Crystal  Space group  Functional  Atomic volume [Å^3/atom]
HfO8Sn3  Immm, no. 71  RPBE  13